crystal  case  method  remark  log10(k_Eyring/s⁻¹) per bond at 80 °C with 1 mol/L etchant
the aqueous oxidation of the Ge-Ge bond of Ge(SiH3)2(OH)-GeH3 (a cluster model of SiGe) by peracetic acid  3 further explicit waters, etchant at 1 mol/L, one-step oxidation  ωB97M-V/C-PCM//B3LYP-D4  this method missed its lab check; the change with temperature is unreliable; B3LYP-D4 and ωB97M-V disagree, so the saddle may be misplaced; probably too high, as this functional overestimates saddles with a long O-O bond; ωB97M-V's barriers for Ge and SiGe are far above those from measured etch rates  -8.4
aqueous cleavage of the In-O bond of In(OH)2(H2O)-OZn(OH)(H2O)2 (a cluster model of an oxide of In, Ga, Zn or Sn, such as IGZO or ITO) by oxalic acid  3 further explicit waters, etchant at 1 mol/L, a path on which the metal first binds the new group  r²SCAN-D4/SMD//B3LYP-D4  this method missed its lab check; the change with temperature is unreliable; the metal has fewer neighbors than in many solids, so may react far more easily than its film; the metal may hold too few waters; ωB97M-V's barriers on metals are below measured ones; forms with a further bridge, which can be much lower, were left out  6.9